With PBEsol + Landauer transport, we obtain for Mg substituting for Ni at the Σ3 (111)[1-10] symmetric tilt grain boundary in CsCl-type NiAl (segregant areal density 7.04 nm^-2) (remark: the same calculation in r2SCAN missed its lab check on pure metals' clean boundaries; the solute changed the boundary's structure; may not be converged) a change in specific resistance relative to the clean grain boundary of 1.05 fΩ m², an area-normalized resistance of 1.73 fΩ m², an average electron reflection coefficient of 65.2 % and a Landauer conductance per unit cross-sectional area of 0.3767 ×10¹⁵ S/m².

With PBEsol + Landauer transport, we obtain for Mg substituting for Al at the Σ5 (310)[001] symmetric tilt grain boundary in θ-CuAl2 (2.2 solute atoms per nm²) (remark: the same calculation in r2SCAN missed its lab check on pure metals' clean boundaries; may include another fault beside the boundary; may not be converged) a change in specific resistance relative to the clean grain boundary of 0.109 fΩ m², an area-normalized resistance of 0.556 fΩ m², an average electron reflection coefficient of 34.7 % and a Landauer conductance per unit cross-sectional area of 0.6240 ×10¹⁵ S/m².

Calculations on Mn at the Σ3 (112) symmetric tilt boundary with a [1-10] tilt axis in fcc iridium (substituted for Ir, areal solute concentration 1.38 atoms/nm²) with PBEsol + Landauer transport (remark: the same calculation in r2SCAN missed its lab check on pure metals' clean boundaries; what a magnetic solute adds depends strongly on the functional; may not be converged) yield a change in specific resistance relative to the clean grain boundary of 0.047 fΩ m², an area-normalized resistance of 0.610 fΩ m², an average electron reflection coefficient of 55.1 % and a Landauer conductance per unit cross-sectional area of 0.9035 ×10¹⁵ S/m².

With PBEsol + Landauer transport, we obtain for N at the Σ7(321)[-111] symmetric tilt GB in bcc W (interstitial solute, areal density 1.06 nm⁻²) (remark: the same calculation in r2SCAN missed its lab check on pure metals' clean boundaries; may not be converged) a change in specific resistance relative to the clean grain boundary of 0.050 fΩ m², an area-normalized resistance of 1.16 fΩ m², an average electron reflection coefficient of 51.4 % and a Landauer conductance per unit cross-sectional area of 0.4441 ×10¹⁵ S/m².

Calculations on Mo-decorated Σ5 (210)[001] symmetric tilt GB in face-centred cubic Cu (substituted for Cu, areal solute concentration 1.17 atoms/nm²) with r2SCAN + Landauer transport (remark: this method missed its lab check on pure metals' clean boundaries; what a magnetic solute adds depends strongly on the functional; the functionals differ on the solute's moment; may not be converged) yield a change in specific resistance relative to the clean grain boundary of 0.257 fΩ m², an area-normalized resistance of 0.398 fΩ m², an average electron reflection coefficient of 31.5 % and a Landauer conductance per unit cross-sectional area of 0.7924 ×10¹⁵ S/m².

With r2SCAN + Landauer transport, we obtain for Ag at the symmetric (20-21)[1-210] tilt GB in Ru (hcp) (substituted for Ru, areal solute concentration 1.39 atoms/nm²) (remark: this method missed its lab check on pure metals' clean boundaries; may not be converged) a change in specific resistance relative to the clean grain boundary of 0.065 fΩ m², an area-normalized resistance of 0.532 fΩ m², an average electron reflection coefficient of 44.4 % and a Landauer conductance per unit cross-sectional area of 0.8350 ×10¹⁵ S/m².

Calculations on the Σ9 (221)[1-10] symmetric tilt grain boundary in fluorite CoSi₂ with C at the Si site (segregant areal density 2.36 nm^-2) with LAK + Landauer transport (remark: the same calculation in r2SCAN missed its lab check on pure metals' clean boundaries; may not be converged) yield a change in specific resistance relative to the clean grain boundary of 0.55 fΩ m², an area-normalized resistance of 2.61 fΩ m², an average electron reflection coefficient of 67.8 % and a Landauer conductance per unit cross-sectional area of 0.2600 ×10¹⁵ S/m².

Calculations on Mg-decorated Σ5 (310)[001] symmetric tilt GB in face-centred cubic Rh (substituted for Rh, areal solute concentration 1.09 atoms/nm²) with LAK + Landauer transport (remark: the same calculation in r2SCAN missed its lab check on pure metals' clean boundaries; may not be converged) yield a change in specific resistance relative to the clean grain boundary of -0.008 fΩ m², an area-normalized resistance of 0.494 fΩ m², an average electron reflection coefficient of 54.1 % and a Landauer conductance per unit cross-sectional area of 1.094 ×10¹⁵ S/m².